Computed values

ωB97X-D3(BJ) gives the product complex (PC) for the ligand exchange SiCl3CH2CH3(g) + Zn(C2H5)2(g) → SiCl2(CH2CH3)2(g) + Zn(C2H5)Cl(g) (total electron spin 0) a Zn–Cl separation for the bond created by the reaction of 2.14 angstrom and a Mayer bond order of the new Zn–Cl bond made by the reaction of 0.95.
ωB97X-D3(BJ) gives the product complex (PC) for the ligand exchange Al(C2H5)Cl2(g) + Zn(C2H5)2(g) → Al(C2H5)2Cl(g) + Zn(C2H5)Cl(g) (total electron spin 0) a Zn–Cl separation for the bond created by the reaction of 2.33 angstrom and a Mayer bond order of the new Zn–Cl bond made by the reaction of 0.57.
ωB97X-D3(BJ) predicts that the product complex of the gas-phase ligand exchange Mo(C2H5)Cl3 + Zn(C2H5)2 → Mo(C2H5)2Cl2 + Zn(C2H5)Cl (triplet) has a Zn–Cl separation for the bond created by the reaction of 2.28 angstrom and a Mayer bond order of the new Zn–Cl bond made by the reaction of 0.58.
ωB97X-D3(BJ) predicts that the pre-reaction complex of the gas-phase ligand exchange Nb(CH3)3Cl2 + Zn(C2H5)2 → Nb(C2H5)(CH3)3Cl + Zn(C2H5)Cl (total electron spin 0) has a Zn–Cl separation for the bond created by the reaction of 2.95 angstrom and a Mayer bond order of the new Zn–Cl bond made by the reaction of 0.09.